Simulation summary

DFT-r2SCAN run on Tl2ZrF6 (space group P-3m1), +1% biaxial strain in the (0001) plane finished: out-of-plane strain ε_⊥ for the (0001) orientation = -1.004 %
DFT-r2SCAN run on SrGaB2O6 (space group R-3), (0001) in-plane biaxial strain of -0.5% finished: out-of-plane strain ε_⊥ for the (0001) orientation = 0.674 %
DFT-r2SCAN run on In6NP2As3 (space group P3m1), (0001) in-plane biaxial strain of +1% finished: out-of-plane strain ε_⊥ for the (0001) orientation = -0.580 %
DFT-r2SCAN run on ordered In0.8Ga0.2P0.4Sb0.6 (space group R3m), (0001) in-plane biaxial strain of +1% finished: out-of-plane strain ε_⊥ for the (0001) orientation = -0.571 %
DFT-r2SCAN run on AuSn2Sb (space group R-3m), (0001) in-plane biaxial strain of +1% finished: out-of-plane strain ε_⊥ for the (0001) orientation = -1.486 %
DFT-HSE06 run on ilmenite-type MnNiO3, (0001) in-plane biaxial strain of -3% finished: out-of-plane strain ε_⊥ for the (0001) orientation = 2.545 %
DFT-PBEsol run on CsErS2 (space group R-3m), +1.2% biaxial strain in the (0001) plane finished: out-of-plane strain ε_⊥ for the (0001) orientation = -0.716 %
DFT-HSE06 run on AcRhH6 (space group R-3m), (0001) in-plane biaxial strain of -3% finished: out-of-plane strain ε_⊥ for the (0001) orientation = 2.285 %